{"formula": "V-substituted 2H-MoS2 (P63/mmc, 3.12% of Mo replaced, N_V = 5.8×10²⁰ cm⁻³)", "case": "layered bulk, periodic dopants (q = 0), undoped r2SCAN+rVV10 cell, w/o SOC", "xc": "LAK on r²SCAN+rVV10 geometries", "remark": "the same calculation in HSE06 missed its lab check", "hole optical mass [m_0]": 0.857, "unscreened plasma frequency [eV]": 0.963}
{"formula": "GaP:Be (F-43m, [Be] = 1.5×10²¹ cm⁻³, 6.25% of the Ga sublattice)", "case": "periodically repeated neutral dopants, lattice constants fixed at the undoped r2SCAN values, no SOC", "xc": "HSE06 on r²SCAN geometries", "remark": "this method missed its lab check", "hole optical mass [m_0]": 0.480, "unscreened plasma frequency [eV]": 2.10}